Calculated properties

According to DFT-PBEsol, MnFe2ZnN (P4/mmm) has a magnetic moment per atom of 0.8 μB per atom.

According to SOGGA, PtNi3 (R-3m) has a magnetic moment per atom of 0.6 μB per atom. When Ni0.75Pt0.25 (alloy) is measured, the saturation moment per atom is 0.44 μB.